With optB88-vdW, we obtain for Al2FeRh (110) [P4/mmm] (8.2 Å slab) a density of states within about 0.2 eV of the Fermi level of 0.636 states/eV per atom, a spin polarisation near the Fermi level of -32.99 % and a largest spin moment on one atom of 2.143 μB.